Relaxed structures from a DFT study of Mo on Ag's site at the 1/2⟨110⟩ edge dislocation in Ag (Fm-3m)

They can include metastable forms and reference structures, such as a clean host or a free molecule. Learned potentials proposed many of the starting structures, and made any amorphous part.

The defect in the dipole's cell (Ag743Mo, net moment 1.9 μB), relaxed in PBEsol with the first 500 atoms held:
744
Lattice="44.7243 0 0 0.0742 28.0606 2.4825 0 0 9.93" pbc="T T T"
Ag 2.851 1.278 0.74
Ag 5.831 1.37 0.713
Ag 8.823 1.406 0.7
Ag 11.834 1.407 0.698
Ag 14.84 1.382 0.706
Ag 21.371 8.113 0.733
Ag 38.652 0.923 0.821
Ag 41.619 1.02 0.801
Ag 44.594 1.149 0.772
Ag 2.205 8.219 0.763
Ag 18.615 8.267 0.823
Ag 4.942 8.344 0.886
Ag 15.89 8.344 0.969
Ag 7.666 8.354 1.034
Ag 10.408 8.318 1.119
Ag 13.159 8.323 1.093
Ag 7.291 3.689 1.427
Ag 10.323 3.689 1.405
Ag 13.361 3.683 1.412
Ag 16.388 3.652 1.448
Ag 1.283 3.509 1.516
Ag 19.396 3.549 1.497
Ag 4.277 3.631 1.471
Ag 28.517 10.221 1.529
Ag 31.339 10.193 1.513
Ag 34.165 10.188 1.512
Ag 36.99 10.206 1.524
Ag 39.812 10.262 1.542
Ag 34.188 3.17 1.587
Ag 37.128 3.201 1.586
Ag 40.073 3.27 1.574
Ag 43.03 3.377 1.551
Ag 25.702 10.288 1.553
Ag 22.903 10.407 1.585
Ag 42.62 10.367 1.566
Ag 0.684 10.513 1.605
Ag 20.121 10.562 1.635
Ag 39.712 17.345 1.584
Ag 3.462 10.659 1.667
Ag 6.243 10.733 1.748
Ag 17.342 10.686 1.708
Ag 42.49 17.479 1.653
Ag 0.55 17.631 1.697
Ag 3.353 17.748 1.724
Ag 6.171 17.817 1.743
Ag 14.646 17.824 1.748
Ag 9.02 10.729 1.817
Ag 11.79 10.718 1.832
Ag 14.562 10.723 1.789
Ag 8.997 17.844 1.758
Ag 11.822 17.844 1.761
Ag 8.808 5.973 2.09
Ag 11.844 5.965 2.076
Ag 14.892 5.957 2.115
Ag 17.975 5.896 2.209
Ag 5.738 5.956 2.161
Ag 41.464 5.625 2.344
Ag 23.972 5.651 2.331
Ag 44.409 5.737 2.311
Ag 21.005 5.773 2.288
Ag 2.676 5.865 2.253
Ag 38.246 19.675 2.345
Ag 29.819 5.511 2.363
Ag 32.726 5.492 2.366
Ag 35.631 5.503 2.367
Ag 38.542 5.545 2.361
Ag 26.904 5.562 2.354
Ag 35.565 12.558 2.35
Ag 38.371 12.588 2.378
Ag 41.173 12.672 2.41
Ag 43.964 12.809 2.443
Ag 7.437 27.154 2.445
Ag 10.408 27.176 2.444
Ag 13.383 27.163 2.445
Ag 2.026 12.96 2.481
Ag 18.78 12.996 2.5
Ag 4.818 13.067 2.527
Ag 40.976 19.775 2.482
Ag 40.269 26.726 2.541
Ag 43.249 26.849 2.509
Ag 1.503 26.981 2.479
Ag 4.472 27.089 2.455
Ag 7.614 13.105 2.576
Ag 10.404 13.104 2.605
Ag 13.193 13.098 2.594
Ag 15.985 13.076 2.55
Ag 43.745 19.926 2.555
Ag 1.839 20.052 2.575
Ag 4.688 20.14 2.578
Ag 7.549 20.188 2.581
Ag 10.413 20.203 2.584
Ag 13.275 20.193 2.583
Ag 37.287 26.649 2.564
Ag 1.36 1.215 3.238
Ag 4.34 1.331 3.207
Ag 7.325 1.394 3.187
Ag 10.328 1.41 3.181
Ag 13.339 1.399 3.183
Ag 16.335 1.353 3.197
Ag 31.307 7.837 3.17
Ag 34.17 7.833 3.171
Ag 25.595 7.933 3.179
Ag 28.447 7.867 3.174
Ag 37.033 7.854 3.174
Ag 39.893 7.911 3.177
Ag 22.768 8.042 3.195
Ag 42.737 8.008 3.181
Ag 0.821 8.142 3.21
Ag 36.953 14.933 3.188
Ag 39.749 14.986 3.238
Ag 37.169 0.891 3.308
Ag 40.134 0.966 3.295
Ag 43.105 1.082 3.269
Ag 19.987 8.192 3.252
Ag 3.578 8.291 3.299
Ag 42.539 15.107 3.282
Ag 0.601 15.26 3.319
Ag 17.251 8.322 3.375
Ag 6.304 8.363 3.445
Ag 3.395 15.386 3.351
Ag 6.198 15.457 3.383
Ag 9.004 15.478 3.409
Ag 11.808 15.476 3.415
Ag 14.612 15.46 3.395
Ag 0.195 22.325 3.434
Ag 3.134 22.431 3.405
Ag 6.052 22.502 3.391
Ag 8.961 22.537 3.387
Ag 11.866 22.54 3.388
Ag 14.774 22.515 3.392
Ag 14.527 8.338 3.522
Ag 41.941 22.197 3.485
Ag 9.034 8.334 3.572
Ag 11.785 8.315 3.603
Ag 38.895 22.092 3.571
Ag 5.781 3.67 3.93
Ag 8.806 3.692 3.894
Ag 11.843 3.686 3.887
Ag 14.876 3.675 3.91
Ag 41.549 3.32 4.047
Ag 44.516 3.442 4.017
Ag 2.778 3.575 3.977
Ag 17.894 3.609 3.955
Ag 27.108 10.249 4.022
Ag 29.928 10.204 4.002
Ag 32.752 10.188 3.993
Ag 35.578 10.193 3.999
Ag 38.402 10.228 4.015
Ag 24.3 10.341 4.05
Ag 41.218 10.309 4.035
Ag 38.321 17.31 4.025
Ag 35.658 3.181 4.069
Ag 38.599 3.23 4.064
Ag 44.016 10.436 4.065
Ag 21.511 10.482 4.09
Ag 2.073 10.59 4.115
Ag 41.101 17.405 4.104
Ag 18.733 10.634 4.151
Ag 4.852 10.708 4.189
Ag 15.952 10.715 4.233
Ag 43.88 17.557 4.16
Ag 1.949 17.695 4.195
Ag 4.76 17.789 4.216
Ag 7.584 17.835 4.234
Ag 10.41 17.846 4.244
Ag 13.234 17.837 4.239
Ag 43.327 24.556 4.23
Ag 1.575 24.684 4.197
Ag 4.529 24.784 4.176
Ag 7.472 24.844 4.168
Ag 10.412 24.866 4.168
Ag 13.353 24.854 4.169
Ag 7.633 10.738 4.27
Ag 10.406 10.721 4.314
Ag 13.175 10.72 4.3
Ag 40.337 24.427 4.273
Ag 16.433 5.937 4.64
Ag 7.278 5.972 4.6
Ag 10.327 5.968 4.559
Ag 13.363 5.963 4.571
Ag 19.499 5.839 4.736
Ag 4.199 5.92 4.693
Ag 28.363 5.532 4.842
Ag 31.273 5.498 4.847
Ag 34.178 5.494 4.849
Ag 37.086 5.52 4.848
Ag 25.441 5.602 4.827
Ag 40.001 5.581 4.837
Ag 22.495 5.708 4.795
Ag 42.932 5.678 4.812
Ag 1.173 5.801 4.769
Ag 34.163 12.555 4.823
Ag 36.968 12.568 4.845
Ag 39.773 12.623 4.877
Ag 42.57 12.736 4.909
Ag 0.633 12.886 4.944
Ag 39.609 19.711 4.902
Ag 2.988 27.04 4.948
Ag 5.954 27.127 4.931
Ag 14.869 27.143 4.93
Ag 8.922 27.17 4.926
Ag 11.896 27.174 4.927
Ag 3.421 13.022 4.986
Ag 17.383 13.045 5.007
Ag 6.216 13.094 5.035
Ag 42.354 19.851 5.01
Ag 38.779 26.68 5.037
Ag 41.759 26.784 5.008
Ag 44.739 26.916 4.976
Ag 9.01 13.107 5.078
Ag 11.798 13.101 5.087
Ag 14.588 13.092 5.058
Ag 0.425 19.994 5.052
Ag 3.261 20.101 5.06
Ag 6.118 20.168 5.062
Ag 8.981 20.199 5.065
Ag 11.844 20.201 5.067
Ag 14.705 20.178 5.064
Ag 44.594 1.149 5.736
Ag 2.851 1.278 5.705
Ag 5.831 1.37 5.678
Ag 8.823 1.406 5.665
Ag 11.834 1.407 5.663
Ag 14.84 1.382 5.671
Ag 29.877 7.848 5.654
Ag 32.739 7.832 5.652
Ag 35.602 7.84 5.655
Ag 27.019 7.895 5.659
Ag 38.464 7.878 5.658
Ag 24.177 7.982 5.667
Ag 41.318 7.954 5.66
Ag 21.371 8.113 5.698
Ag 44.147 8.07 5.673
Ag 2.206 8.219 5.728
Ag 38.352 14.95 5.695
Ag 41.145 15.039 5.744
Ag 38.651 0.923 5.786
Ag 41.619 1.02 5.766
Ag 18.615 8.267 5.788
Ag 43.932 15.184 5.784
Ag 1.997 15.329 5.818
Ag 4.796 15.429 5.849
Ag 4.942 8.344 5.851
Ag 15.89 8.344 5.934
Ag 16.013 15.44 5.86
Ag 7.601 15.472 5.88
Ag 10.407 15.479 5.898
Ag 13.21 15.471 5.89
Ag 43.437 22.262 5.939
Ag 1.668 22.382 5.9
Ag 4.594 22.471 5.879
Ag 7.507 22.523 5.871
Ag 10.414 22.542 5.87
Ag 13.32 22.531 5.872
Ag 7.666 8.354 5.999
Ag 40.428 22.137 6.005
Ag 10.408 8.318 6.084
Ag 13.159 8.323 6.058
Ag 4.277 3.631 6.436
Ag 7.291 3.689 6.392
Ag 10.324 3.689 6.37
Ag 13.361 3.683 6.378
Ag 16.388 3.652 6.413
Ag 40.073 3.27 6.54
Ag 43.03 3.377 6.516
Ag 1.283 3.509 6.481
Ag 19.396 3.549 6.462
Ag 28.517 10.221 6.494
Ag 31.34 10.193 6.478
Ag 34.165 10.188 6.477
Ag 36.99 10.206 6.489
Ag 25.702 10.289 6.518
Ag 39.812 10.262 6.507
Ag 42.62 10.367 6.531
Ag 39.712 17.345 6.549
Ag 34.188 3.17 6.552
Ag 37.128 3.201 6.55
Ag 22.903 10.407 6.55
Ag 0.684 10.512 6.57
Ag 20.121 10.562 6.6
Ag 3.462 10.659 6.632
Ag 42.49 17.479 6.618
Ag 8.942 24.859 6.65
Ag 6.243 10.733 6.713
Ag 17.343 10.687 6.673
Ag 0.55 17.631 6.662
Ag 3.353 17.748 6.689
Ag 6.171 17.817 6.708
Ag 8.997 17.844 6.723
Ag 11.822 17.844 6.725
Ag 14.646 17.824 6.713
Ag 41.834 24.489 6.733
Ag 0.092 24.622 6.695
Ag 3.054 24.738 6.667
Ag 6.001 24.819 6.653
Ag 14.825 24.834 6.654
Ag 11.883 24.864 6.651
Ag 9.02 10.73 6.781
Ag 11.79 10.718 6.797
Ag 14.563 10.723 6.754
Ag 38.835 24.379 6.779
Ag 11.843 5.965 7.041
Ag 5.738 5.956 7.126
Ag 8.807 5.973 7.055
Ag 14.893 5.957 7.08
Ag 2.676 5.865 7.218
Ag 17.974 5.896 7.174
Ag 29.819 5.511 7.328
Ag 32.726 5.492 7.331
Ag 35.631 5.503 7.332
Ag 38.542 5.546 7.326
Ag 26.904 5.562 7.319
Ag 41.464 5.625 7.309
Ag 23.972 5.651 7.296
Ag 44.409 5.737 7.276
Ag 21.005 5.773 7.252
Ag 35.565 12.558 7.314
Ag 38.371 12.589 7.343
Ag 38.246 19.675 7.31
Ag 41.173 12.673 7.375
Ag 43.964 12.809 7.408
Ag 2.026 12.96 7.446
Ag 40.976 19.775 7.447
Ag 1.503 26.981 7.444
Ag 4.472 27.089 7.42
Ag 7.437 27.154 7.41
Ag 10.408 27.176 7.409
Ag 13.383 27.163 7.411
Ag 18.78 12.996 7.465
Ag 4.818 13.067 7.492
Ag 7.614 13.105 7.541
Ag 15.985 13.076 7.515
Ag 43.745 19.926 7.52
Ag 1.839 20.052 7.54
Ag 4.688 20.14 7.543
Ag 7.549 20.188 7.546
Ag 10.413 20.203 7.549
Ag 13.275 20.193 7.548
Ag 37.287 26.649 7.529
Ag 40.269 26.726 7.506
Ag 43.249 26.849 7.474
Ag 10.404 13.104 7.57
Ag 13.192 13.098 7.559
Ag 10.327 1.41 8.146
Ag 13.339 1.398 8.148
Ag 31.307 7.837 8.135
Ag 34.17 7.833 8.136
Ag 25.595 7.933 8.144
Ag 28.447 7.867 8.139
Ag 37.033 7.854 8.139
Ag 39.893 7.911 8.141
Ag 42.737 8.008 8.146
Ag 43.105 1.082 8.234
Ag 1.36 1.215 8.203
Ag 4.34 1.331 8.172
Ag 7.325 1.394 8.152
Ag 16.335 1.353 8.162
Ag 22.768 8.043 8.16
Ag 0.821 8.142 8.175
Ag 19.987 8.192 8.217
Ag 36.954 14.932 8.153
Ag 39.749 14.986 8.203
Ag 42.539 15.107 8.247
Ag 37.169 0.891 8.273
Ag 40.134 0.966 8.26
Ag 3.578 8.291 8.264
Ag 17.251 8.322 8.34
Ag 0.601 15.26 8.284
Ag 3.395 15.386 8.316
Ag 6.198 15.457 8.348
Ag 6.304 8.363 8.41
Ag 9.004 15.478 8.374
Ag 11.808 15.476 8.38
Ag 14.612 15.46 8.36
Ag 41.941 22.198 8.45
Ag 0.196 22.325 8.399
Ag 3.134 22.43 8.37
Ag 6.052 22.502 8.356
Ag 8.961 22.537 8.352
Ag 11.866 22.54 8.353
Ag 14.774 22.515 8.357
Ag 9.034 8.333 8.537
Ag 14.527 8.338 8.487
Ag 38.895 22.092 8.536
Ag 11.785 8.315 8.568
Ag 2.778 3.575 8.942
Ag 17.894 3.609 8.92
Ag 5.782 3.67 8.895
Ag 8.805 3.692 8.86
Ag 11.843 3.686 8.852
Ag 14.877 3.675 8.874
Ag 35.658 3.181 9.034
Ag 38.599 3.23 9.029
Ag 41.55 3.319 9.012
Ag 44.516 3.442 8.982
Ag 27.108 10.249 8.987
Ag 29.928 10.204 8.967
Ag 32.752 10.188 8.958
Ag 35.578 10.193 8.964
Ag 38.402 10.228 8.98
Ag 24.3 10.341 9.015
Ag 41.218 10.309 9
Ag 44.016 10.436 9.03
Ag 38.321 17.309 8.989
Ag 21.51 10.483 9.055
Ag 2.073 10.59 9.08
Ag 18.732 10.634 9.116
Ag 41.101 17.405 9.068
Ag 43.88 17.557 9.124
Ag 4.529 24.783 9.141
Ag 7.472 24.844 9.133
Ag 10.413 24.866 9.133
Ag 13.353 24.854 9.134
Ag 4.852 10.708 9.154
Ag 7.633 10.737 9.235
Ag 15.952 10.715 9.198
Ag 1.949 17.695 9.159
Ag 4.761 17.789 9.18
Ag 7.584 17.835 9.198
Ag 10.41 17.847 9.208
Ag 13.234 17.837 9.203
Ag 40.337 24.427 9.238
Ag 43.327 24.556 9.195
Ag 1.575 24.684 9.162
Ag 10.405 10.721 9.279
Ag 13.175 10.721 9.265
Ag 10.328 5.968 9.524
Ag 13.363 5.963 9.535
Ag 16.434 5.937 9.606
Ag 7.278 5.973 9.566
Ag 1.173 5.801 9.734
Ag 19.5 5.839 9.701
Ag 4.199 5.92 9.658
Ag 28.363 5.532 9.807
Ag 31.273 5.498 9.812
Ag 34.178 5.494 9.814
Ag 37.086 5.52 9.813
Ag 25.441 5.602 9.792
Ag 40.001 5.581 9.802
Ag 22.495 5.708 9.76
Ag 42.932 5.678 9.777
Ag 34.163 12.555 9.788
Ag 36.968 12.568 9.81
Ag 39.773 12.623 9.842
Ag 42.57 12.736 9.874
Ag 0.633 12.886 9.909
Ag 39.609 19.711 9.866
Ag 44.739 26.916 9.94
Ag 2.988 27.04 9.912
Ag 5.954 27.127 9.895
Ag 14.869 27.143 9.894
Ag 8.921 27.17 9.89
Ag 11.896 27.174 9.892
Ag 3.421 13.022 9.951
Ag 17.383 13.045 9.972
Ag 6.216 13.094 10
Ag 9.01 13.106 10.043
Ag 14.588 13.092 10.023
Ag 42.354 19.851 9.974
Ag 0.425 19.994 10.016
Ag 3.261 20.101 10.024
Ag 6.118 20.168 10.026
Ag 8.981 20.199 10.029
Ag 11.844 20.201 10.031
Ag 14.705 20.178 10.028
Ag 38.779 26.68 10.001
Ag 41.759 26.784 9.972
Ag 11.798 13.101 10.052
Ag 29.877 7.848 10.619
Ag 32.739 7.832 10.617
Ag 35.602 7.84 10.62
Ag 27.019 7.895 10.624
Ag 38.464 7.878 10.623
Ag 24.177 7.982 10.632
Ag 41.318 7.954 10.625
Ag 44.147 8.07 10.638
Ag 38.352 14.95 10.66
Ag 41.145 15.039 10.708
Ag 43.932 15.184 10.748
Ag 1.997 15.329 10.782
Ag 4.796 15.429 10.813
Ag 16.014 15.439 10.824
Ag 7.601 15.472 10.844
Ag 4.595 22.471 10.843
Ag 7.507 22.523 10.835
Ag 10.414 22.542 10.834
Ag 13.32 22.531 10.836
Ag 10.406 15.479 10.862
Ag 13.21 15.471 10.854
Ag 43.437 22.262 10.903
Ag 1.668 22.382 10.864
Ag 40.428 22.137 10.969
Ag 3.054 24.739 11.631
Ag 6.002 24.819 11.617
Ag 14.825 24.834 11.618
Ag 8.943 24.859 11.614
Ag 11.883 24.864 11.615
Ag 38.835 24.379 11.743
Ag 41.834 24.489 11.697
Ag 0.092 24.622 11.659
Ag 17.827 1.31 0.728
Ag 26.767 0.946 0.817
Ag 29.735 0.877 0.827
Ag 32.711 0.856 0.826
Ag 35.685 0.869 0.827
Ag 23.794 1.052 0.795
Ag 20.81 1.188 0.761
Ag 22.385 3.413 1.538
Ag 28.305 3.214 1.582
Ag 31.247 3.173 1.585
Ag 25.353 3.295 1.567
Ag 25.837 17.375 1.592
Ag 23.064 17.528 1.661
Ag 20.273 17.666 1.701
Ag 17.467 17.769 1.728
Ag 32.779 19.72 2.15
Ag 30.041 19.695 2.211
Ag 35.522 19.693 2.201
Ag 32.762 12.555 2.338
Ag 27.154 12.611 2.387
Ag 29.957 12.568 2.355
Ag 24.357 12.709 2.422
Ag 27.326 19.694 2.354
Ag 21.568 12.854 2.459
Ag 24.604 19.835 2.502
Ag 25.287 26.754 2.537
Ag 22.303 26.887 2.506
Ag 19.324 27.015 2.47
Ag 16.353 27.111 2.452
Ag 21.818 19.963 2.559
Ag 18.989 20.08 2.576
Ag 16.136 20.155 2.581
Ag 31.269 26.626 2.572
Ag 34.285 26.622 2.568
Ag 28.27 26.664 2.56
Ag 19.319 1.253 3.227
Ag 28.582 14.949 3.195
Ag 31.375 14.931 3.154
Ag 34.163 14.929 3.152
Ag 25.788 15.016 3.246
Ag 28.252 0.905 3.307
Ag 31.225 0.865 3.309
Ag 34.198 0.857 3.309
Ag 25.282 0.994 3.291
Ag 22.299 1.125 3.262
Ag 23 15.151 3.288
Ag 20.213 15.299 3.327
Ag 17.416 15.407 3.36
Ag 20.631 22.358 3.434
Ag 17.692 22.454 3.404
Mo 26.615 22.096 3.548
Ag 23.632 22.242 3.489
Ag 29.66 22.071 3.628
Ag 32.759 22.067 3.673
Ag 35.812 22.061 3.652
Ag 32.774 17.314 3.919
Ag 35.544 17.302 3.947
Ag 23.872 3.349 4.037
Ag 20.89 3.484 4.004
Ag 27.224 17.335 4.034
Ag 30.003 17.308 3.955
Ag 29.776 3.188 4.066
Ag 32.719 3.168 4.069
Ag 26.83 3.252 4.057
Ag 24.448 17.445 4.112
Ag 21.668 17.597 4.163
Ag 18.871 17.723 4.198
Ag 16.057 17.801 4.22
Ag 22.222 24.593 4.227
Ag 19.252 24.715 4.194
Ag 16.297 24.804 4.174
Ag 31.24 24.339 4.338
Ag 34.29 24.34 4.342
Ag 28.193 24.358 4.307
Ag 37.327 24.35 4.315
Ag 25.222 24.457 4.271
Ag 31.401 19.71 4.65
Ag 34.153 19.713 4.642
Ag 36.887 19.675 4.749
Ag 31.361 12.559 4.825
Ag 28.665 19.694 4.761
Ag 28.555 12.584 4.852
Ag 25.754 12.652 4.887
Ag 22.961 12.778 4.922
Ag 25.954 19.746 4.926
Ag 17.839 27.068 4.942
Ag 20.174 12.93 4.961
Ag 23.201 19.888 5.018
Ag 29.765 26.637 5.049
Ag 35.787 26.629 5.05
Ag 26.779 26.708 5.034
Ag 23.793 26.823 5.005
Ag 20.812 26.954 4.97
Ag 20.405 20.027 5.051
Ag 17.565 20.122 5.061
Ag 32.775 26.62 5.052
Ag 32.768 14.932 5.63
Ag 35.558 14.927 5.648
Ag 20.812 1.186 5.727
Ag 17.827 1.31 5.693
Ag 29.98 14.934 5.653
Ag 27.185 14.973 5.703
Ag 29.738 0.881 5.792
Ag 32.71 0.854 5.791
Ag 35.683 0.868 5.791
Ag 26.767 0.95 5.78
Ag 23.791 1.056 5.761
Ag 24.393 15.074 5.751
Ag 21.606 15.225 5.791
Ag 18.815 15.36 5.826
Ag 22.106 22.298 5.932
Ag 19.155 22.41 5.9
Ag 16.231 22.488 5.879
Ag 25.117 22.174 5.988
Ag 28.131 22.089 6.063
Ag 31.238 22.065 6.138
Ag 37.353 22.067 6.101
Ag 34.287 22.065 6.153
Ag 31.389 17.313 6.411
Ag 34.158 17.31 6.407
Ag 28.304 3.216 6.547
Ag 25.353 3.296 6.533
Ag 22.383 3.416 6.504
Ag 28.615 17.309 6.472
Ag 36.932 17.296 6.465
Ag 31.249 3.176 6.55
Ag 25.833 17.371 6.561
Ag 23.059 17.52 6.623
Ag 20.273 17.666 6.665
Ag 17.466 17.768 6.693
Ag 23.714 24.524 6.728
Ag 20.733 24.657 6.693
Ag 17.771 24.765 6.664
Ag 29.722 24.346 6.809
Ag 32.763 24.34 6.826
Ag 35.811 24.342 6.815
Ag 26.708 24.414 6.782
Ag 32.778 19.72 7.111
Ag 30.036 19.694 7.178
Ag 35.522 19.693 7.167
Ag 29.958 12.567 7.32
Ag 32.761 12.557 7.303
Ag 27.314 19.696 7.329
Ag 27.154 12.61 7.351
Ag 24.356 12.707 7.387
Ag 21.568 12.854 7.424
Ag 19.323 27.016 7.438
Ag 16.354 27.111 7.416
Ag 24.581 19.816 7.459
Ag 21.808 19.963 7.523
Ag 18.986 20.079 7.542
Ag 16.135 20.154 7.545
Ag 31.268 26.625 7.532
Ag 34.281 26.62 7.535
Ag 28.272 26.667 7.53
Ag 25.284 26.76 7.505
Ag 22.303 26.886 7.467
Ag 31.374 14.935 8.119
Ag 34.163 14.928 8.117
Ag 22.301 1.121 8.227
Ag 19.319 1.252 8.191
Ag 28.582 14.946 8.16
Ag 25.788 15.01 8.213
Ag 28.251 0.905 8.27
Ag 31.225 0.864 8.275
Ag 34.198 0.857 8.273
Ag 25.282 0.993 8.254
Ag 23.001 15.15 8.254
Ag 20.213 15.299 8.291
Ag 17.416 15.407 8.325
Ag 23.6 22.234 8.448
Ag 20.63 22.358 8.398
Ag 17.692 22.454 8.37
Ag 26.634 22.118 8.522
Ag 29.711 22.069 8.601
Ag 32.764 22.068 8.639
Ag 35.814 22.061 8.617
Ag 30.004 17.308 8.919
Ag 32.775 17.315 8.883
Ag 35.544 17.301 8.912
Ag 26.83 3.25 9.023
Ag 29.776 3.188 9.032
Ag 32.719 3.168 9.034
Ag 23.872 3.349 9.003
Ag 20.891 3.482 8.967
Ag 27.226 17.332 8.997
Ag 24.447 17.443 9.076
Ag 21.668 17.596 9.13
Ag 16.297 24.804 9.141
Ag 18.872 17.724 9.162
Ag 16.058 17.801 9.186
Ag 25.211 24.46 9.238
Ag 22.224 24.591 9.192
Ag 19.25 24.716 9.159
Ag 31.244 24.342 9.304
Ag 34.291 24.341 9.306
Ag 28.217 24.367 9.282
Ag 37.326 24.351 9.282
Ag 31.406 19.713 9.614
Ag 34.153 19.713 9.607
Ag 28.675 19.686 9.728
Ag 36.887 19.675 9.715
Ag 28.555 12.582 9.817
Ag 31.361 12.558 9.789
Ag 25.753 12.649 9.854
Ag 22.961 12.778 9.887
Ag 20.175 12.931 9.926
Ag 25.95 19.737 9.879
Ag 20.813 26.952 9.934
Ag 17.837 27.069 9.908
Ag 23.204 19.889 9.983
Ag 20.405 20.027 10.019
Ag 17.563 20.122 10.027
Ag 29.769 26.642 10.016
Ag 32.774 26.62 10.017
Ag 35.788 26.63 10.015
Ag 26.778 26.705 9.997
Ag 23.794 26.82 9.969
Ag 29.982 14.93 10.617
Ag 32.769 14.932 10.596
Ag 35.558 14.927 10.613
Ag 27.185 14.971 10.666
Ag 24.393 15.077 10.716
Ag 21.607 15.227 10.757
Ag 18.815 15.36 10.791
Ag 16.232 22.488 10.844
Ag 22.112 22.297 10.909
Ag 19.159 22.41 10.863
Ag 25.133 22.173 10.971
Ag 28.154 22.082 11.057
Ag 31.243 22.067 11.118
Ag 34.288 22.065 11.117
Ag 37.352 22.068 11.065
Ag 28.618 17.301 11.434
Ag 31.389 17.313 11.377
Ag 34.159 17.31 11.373
Ag 36.932 17.297 11.429
Ag 17.775 24.764 11.631
Ag 23.711 24.527 11.693
Ag 20.737 24.656 11.656
Ag 32.766 24.342 11.793
Ag 35.809 24.342 11.781
Ag 26.712 24.396 11.755
Ag 29.733 24.35 11.773
